Computed values

CrO3V (R3c, no. 161)
functional: HSE06
largest unsigned sphere-projected magnetic moment among chromium sites: 2.42 μ_B
largest unsigned sphere-projected magnetic moment among vanadium sites: 1.50 μ_B

F8In2KW (C2/m, no. 12)
functional: HSE06
largest unsigned sphere-projected magnetic moment among tungsten sites: 0.91 μ_B

KNaO6 (P-1, no. 2)
functional: HSE06
largest unsigned sphere-projected magnetic moment among oxygen sites: 0.47 μ_B

NaCeIn2I6 (R3)
functional: HSE06
largest unsigned sphere-projected magnetic moment among cerium sites: 1.01 μ_B

As2Ca2Ni (Cmc2_1, no. 36)
functional: HSE06
largest unsigned sphere-projected magnetic moment among nickel sites: 1.12 μ_B

2H-niobium ditelluride
functional: HSE06
largest unsigned sphere-projected magnetic moment among niobium sites: 0.69 μ_B

FeNb3O24P6 (R3, no. 146)
functional: HSE06
largest unsigned sphere-projected magnetic moment among iron sites: 4.14 μ_B

Sr5La5CuNi4O20 (P1)
functional: HSE06
largest unsigned sphere-projected magnetic moment among nickel sites: 1.37 μ_B
largest unsigned sphere-projected magnetic moment among copper sites: 0.96 μ_B
largest unsigned sphere-projected magnetic moment among oxygen sites: 0.18 μ_B

Ba2FeO4 (P2_1/c, no. 14)
functional: HSE06
largest unsigned sphere-projected magnetic moment among iron sites: 2.98 μ_B
largest unsigned sphere-projected magnetic moment among oxygen sites: 0.15 μ_B

Co2K2O6Pa (P1, no. 1)
functional: HSE06
largest unsigned sphere-projected magnetic moment among cobalt sites: 2.81 μ_B
largest unsigned sphere-projected magnetic moment among oxygen sites: 0.26 μ_B

Br5Pm2 (P2_1/m, no. 11)
functional: HSE06
remark: 4f moments left out
largest unsigned sphere-projected magnetic moment among promethium sites: 0.17 μ_B

O12Sr4Ti3Zn (Im-3m, no. 229)
functional: HSE06
largest unsigned sphere-projected magnetic moment among oxygen sites: 0.23 μ_B
largest unsigned sphere-projected magnetic moment among zinc sites: 0.16 μ_B

CoNa4O8Pd3 (C2/m, no. 12)
functional: HSE06
largest unsigned sphere-projected magnetic moment among cobalt sites: 1.15 μ_B

F8KRb2Sn (P2/m, no. 10)
functional: HSE06
largest unsigned sphere-projected magnetic moment among fluorine sites: 0.48 μ_B

Ag3CsF12Na4 (Im-3, no. 204)
functional: HSE06
largest unsigned sphere-projected magnetic moment among silver sites: 0.42 μ_B

BaYbAgS3 (C2/m)
functional: HSE06
largest unsigned sphere-projected magnetic moment among ytterbium sites: 0.96 μ_B

GaLa2NiSe5 (Cmc2_1, no. 36)
functional: HSE06
largest unsigned sphere-projected magnetic moment among nickel sites: 0.93 μ_B

CsF8Hg2Rb (I-4, no. 82)
functional: HSE06
largest unsigned sphere-projected magnetic moment among mercury sites: 0.35 μ_B
largest unsigned sphere-projected magnetic moment among fluorine sites: 0.17 μ_B

Cl5Cs2SU (I4mm, no. 107)
functional: HSE06
largest unsigned sphere-projected magnetic moment among uranium sites: 1.09 μ_B
largest unsigned sphere-projected magnetic moment among sulfur sites: 0.10 μ_B

Ge2I6V (C2/m, no. 12)
functional: HSE06
largest unsigned sphere-projected magnetic moment among vanadium sites: 2.70 μ_B

Cl5Cu (P2/m, no. 10)
functional: HSE06
largest unsigned sphere-projected magnetic moment among copper sites: 0.57 μ_B

F12K4NaZn3 (Im-3m, no. 229)
functional: HSE06
largest unsigned sphere-projected magnetic moment among zinc sites: 0.11 μ_B

Cs3O4Rh2 (Cmcm, no. 63)
functional: HSE06
largest unsigned sphere-projected magnetic moment among rhodium sites: 0.90 μ_B
largest unsigned sphere-projected magnetic moment among oxygen sites: 0.23 μ_B

Sr2FeSnO6 (Fm-3m)
functional: HSE06
largest unsigned sphere-projected magnetic moment among iron sites: 3.60 μ_B